First-principles data

According to PBEsol on HSE06 geometries, B on Al's site next to interstitial N in wurtzite AlN in P63mc (charge +2, spin 1/2, about Cs symmetry, nucleus: Al with 4 N at 1.85 to 1.94 Å, 2.74 Å from the atom with the most spin, mean of 2 alike) has a ²⁷Al nuclear quadrupole coupling constant (NQCC) of 8.21 MHz and a spin-up minus spin-down electron count in the atom's Voronoi cell of 0.020 electrons.
According to DFT-HSE06, interstitial Ir in α-Al2O3 in R-3c (charge +2, spin 1/2, about Ci symmetry, nucleus: Al with 6 O at 1.82 to 2.08 Å, 2.87 Å from the atom with the most spin, mean of 2 alike) has a ²⁷Al nuclear quadrupole coupling constant (NQCC) of -2.41 MHz, a quadrupole asymmetry parameter of 0.64, a spin-up minus spin-down electron count in the atom's Voronoi cell of -0.002 electrons and a p-orbital spin population in the atom's PAW sphere of -0.001 electrons.